First-principles data

At the ωB97M-V/SMD//B3LYP-D4 level, the breaking of the Si-O bond in a cluster model of SiO₂, Si(OH)₃-OSi(OH)₂F, on reaction with H₃PO₄ in the aqueous phase (3 further explicit waters, etchant at 1 mol/L, associative path) (remark: this method missed its lab check) shows a Gibbs energy barrier at 25 °C (largest rise from the reactants or any minimum reached first) of 72.0 kJ/mol, a log10 of the Eyring rate per bond in s⁻¹ (25 °C, 1 mol/L of etchant) of 0.2 and a log10 of the second-order Eyring rate constant per bond in L mol⁻¹ s⁻¹ (25 °C, dilute limit) of 0.2.
At the r²SCAN with semicore states level, an O atom (bonded to 2 In and 1 Ga at 1.85 to 2.12 Å) in non-crystalline In–Ga–Zn oxide with [In]:[Ga]:[Zn] = 1:2:1 (defect-free, quenched sample 5) (remark: such values missed their lab check; a learned potential made the glass) shows a quadrupole coupling C_Q of ¹⁷O of -3.48 MHz.
According to r2SCAN, an O atom (neighbours Ga at 1.77 Å (which has 4 O), Ga at 1.78 Å (4 O); 1.89 Å from the defect) at an O vacancy (charge +2; the missing O was bonded to 3 Ga; nearest metals Ga at 2.4 Å, Ga at 2.7 Å, Ga at 2.8 Å, Ga at 3.0 Å and Ga at 3.0 Å) in non-crystalline Ga₂O₃ (remark: not checked against measurements; a learned potential made the glass; without the cell's charged background, about 0.2 eV higher per unit of positive charge; with the core hole its sign may differ) has an initial-state O 1s binding-energy shift (relative to its element's mean in the defect-free film) of -1.14 eV and an initial-state O 1s binding-energy shift (relative to the same atom without the defect) of -0.73 eV.
At the r²SCAN+rVV10 level, the band of the bend of GeH bonded to three Ge (10 modes per cell) at the reacting site before the step Ge-H* + Hf(NMe2)4 → Ge-Hf(NMe2)3* + HNMe2 on Ge(111):H with one H on every atop site (1.2 nm² cell) (remark: not checked against measurements) shows an infrared intensity (per cell, field normal to the surface) of 0.0 km/mol.